α-cristobalite SiO2(101) surface with 4.9 single silanol groups per nm², band of the antisymmetric Si-O stretch of O bonded to two Si (one mode per cell) at the reacting site after the step O-H* + Si(nPr)(OMe)3 → O-Si(OMe)3* + C3H8, cell area 1.6 nm² / DFT (PBEsol) (remark: not checked against measurements; the product may have lower forms) / infrared intensity (per cell, field normal to the surface): 170 km/mol